Calculated properties

r2SCAN meta-GGA run on chromium tetraphosphide (CrP4) (space group C2/c) finished: mean phonon frequency = 321 cm-1, Debye temperature of the mean phonon frequency = 615 K, widest phonon gap = 41 cm-1, zero point energy = 59.6 meV/atom, isochoric specific heat at 298 K = 0.575 J/(g K)
r2SCAN meta-GGA run on HfSb (space group P213) finished: mean phonon frequency (Hf) = 115 cm-1, mean phonon frequency (Sb) = 138 cm-1
r2SCAN meta-GGA run on neodymium perchlorate (Nd(ClO4)3) (space group P63/m) finished: mean phonon frequency (Nd) = 127 cm-1, mean phonon frequency (Cl) = 668 cm-1, mean phonon frequency (O) = 492 cm-1
r2SCAN meta-GGA run on B36CCa2Si9 (space group Cm) finished: mean phonon frequency (Ca) = 200 cm-1, mean phonon frequency (Si) = 358 cm-1, mean phonon frequency (B) = 679 cm-1, mean phonon frequency (C) = 711 cm-1
r2SCAN meta-GGA run on Sm2MgIrO6 (space group P21/c) finished: mean phonon frequency = 335 cm-1, Debye temperature of the mean phonon frequency = 643 K, widest phonon gap = 37 cm-1, zero point energy = 62.3 meV/atom, isochoric specific heat at 298 K = 0.320 J/(g K)
r2SCAN+rVV10 run on AgAsIn2S2 (space group I-4m2) finished: mean phonon frequency = 162 cm-1, Debye temperature of the mean phonon frequency = 311 K, widest phonon gap = 31 cm-1, zero point energy = 30.1 meV/atom, isochoric specific heat at 298 K = 0.294 J/(g K)
r2SCAN+U run on CoGaInO4 (space group Imma) finished: mean phonon frequency (Co) = 209 cm-1, mean phonon frequency (In) = 185 cm-1, mean phonon frequency (Ga) = 239 cm-1, mean phonon frequency (O) = 446 cm-1
r2SCAN meta-GGA run on Fe2MgO6S2Sr4 (space group P-4m2) finished: mean phonon frequency (Sr) = 139 cm-1, mean phonon frequency (Mg) = 256 cm-1, mean phonon frequency (Fe) = 265 cm-1, mean phonon frequency (O) = 372 cm-1, mean phonon frequency (S) = 207 cm-1
r2SCAN meta-GGA run on AsBaBiO5 (space group P-1) finished: mean phonon frequency (Ba) = 101 cm-1, mean phonon frequency (Bi) = 107 cm-1, mean phonon frequency (As) = 322 cm-1, mean phonon frequency (O) = 412 cm-1
r2SCAN meta-GGA run on dibarium trisilicate (Ba2Si3O8) (space group P21) finished: mean phonon frequency (Ba) = 96 cm-1, mean phonon frequency (Si) = 594 cm-1, mean phonon frequency (O) = 488 cm-1
r2SCAN+rVV10 run on Ba4In2Se5Te2 (space group P4/mbm) finished: mean phonon frequency (Ba) = 81 cm-1, mean phonon frequency (In) = 125 cm-1, mean phonon frequency (Te) = 92 cm-1, mean phonon frequency (Se) = 121 cm-1
r2SCAN+rVV10 run on ordered Hg0.25Cd0.75S (space group Pmn21) finished: mean phonon frequency (Hg) = 57 cm-1, mean phonon frequency (Cd) = 99 cm-1, mean phonon frequency (S) = 248 cm-1
r2SCAN+rVV10 run on Cs2Se3Zr (space group Cmcm) finished: mean phonon frequency (Cs) = 54 cm-1, mean phonon frequency (Zr) = 183 cm-1, mean phonon frequency (Se) = 122 cm-1
r2SCAN meta-GGA run on CoNi2 (space group Immm) finished: mean phonon frequency (Co) = 209 cm-1, mean phonon frequency (Ni) = 212 cm-1
r2SCAN+U run on Fe2K4O5 (space group P21/c) finished: mean phonon frequency (K) = 140 cm-1, mean phonon frequency (Fe) = 272 cm-1, mean phonon frequency (O) = 364 cm-1
r2SCAN meta-GGA run on AgHfS4Sc (space group Imma) finished: mean phonon frequency (Ag) = 85 cm-1, mean phonon frequency (Sc) = 204 cm-1, mean phonon frequency (Hf) = 105 cm-1, mean phonon frequency (S) = 252 cm-1